Computed values

When rhombohedral Fe3Sb4O6F6 [R3m, No. 160] is calculated with r2SCAN+U shifted to the HSE06 gap, the long-wavelength index of refraction is 1.88, the high-frequency relative permittivity is 3.55, the refractive index at 589 nm is 1.94, the zero-frequency electronic birefringence Δn(0) is 0.002, the optical birefringence at 589 nm is 0.001 and the direct optical absorption onset E_onset at 1 μm⁻¹ is 3.43 eV.

When rhombohedral Cs3Rb2CuSb2 [R-3m, No. 166] is calculated with r2SCAN+rVV10 shifted to the HSE06 gap, the long-wavelength index of refraction is 2.55, the high-frequency relative permittivity is 6.48, the refractive index at 589 nm is 3.47, the zero-frequency electronic birefringence Δn(0) is 0.304, the optical birefringence at 589 nm is 1.049 and the direct optical absorption onset E_onset at 1 μm⁻¹ is 1.85 eV.

When ZnH2Cl2 [P42/mmc] is calculated with r2SCAN+rVV10 shifted to the HSE06 gap, the long-wavelength index of refraction is 1.66, the high-frequency relative permittivity is 2.76, the refractive index at 589 nm is 1.68, the zero-frequency electronic birefringence Δn(0) is 0.017, the optical birefringence at 589 nm is 0.019 and the Abbe's number is 46.

When PdSnS [Pca21] is calculated with r2SCAN shifted to the HSE06 gap, the long-wavelength index of refraction is 4.64, the high-frequency relative permittivity is 21.5, the refractive index at 589 nm is 4.99, the zero-frequency electronic birefringence Δn(0) is 0.160, the optical birefringence at 589 nm is 0.488 and the direct optical absorption onset E_onset at 1 μm⁻¹ is 0.85 eV.

When C13H9ClN2O2S [P-1] is calculated with r2SCAN+rVV10 shifted to the HSE06 gap, the long-wavelength index of refraction is 1.88, the high-frequency relative permittivity is 3.52, the refractive index at 589 nm is 1.96, the zero-frequency electronic birefringence Δn(0) is 0.537, the optical birefringence at 589 nm is 0.659 and the Abbe's number is 13.

When MgCrP2O7 [P21/c] is calculated with r2SCAN+U shifted to the HSE06 gap, the long-wavelength index of refraction is 1.62, the high-frequency relative permittivity is 2.63, the refractive index at 589 nm is 1.64, the zero-frequency electronic birefringence Δn(0) is 0.023, the optical birefringence at 589 nm is 0.024 and the Abbe's number is 73.

When MnVF6 [P-1] is calculated with r2SCAN+U shifted to the HSE06 gap, the long-wavelength index of refraction is 1.75, the high-frequency relative permittivity is 3.08, the refractive index at 589 nm is 2.05, the zero-frequency electronic birefringence Δn(0) is 0.077, the optical birefringence at 589 nm is 0.281 and the direct optical absorption onset E_onset at 1 μm⁻¹ is 2.28 eV.

When monoclinic K3Pm2TbTe6 [C2/m, No. 12] is calculated with r2SCAN+rVV10 shifted to the HSE06 gap, the long-wavelength index of refraction is 2.51, the high-frequency relative permittivity is 6.29, the refractive index at 589 nm is 2.84, the zero-frequency electronic birefringence Δn(0) is 0.184, the optical birefringence at 589 nm is 0.341 and the direct optical absorption onset E_onset at 1 μm⁻¹ is 2.73 eV.